Simulation summary

[HSE] CaB5O8(OH)·H2O [P21/c], Cl on O's site, site 4e at 0.47 0.59 0.74: (1+/1-) transition level above the valence band = 4.64 eV, (1+/1-) transition level below the conduction band = 2.69 eV
[r²SCAN] RbNTeO3F4 [P-1], (010) surface, ending in F over F and O: surface formation energy = 0.11 J/m2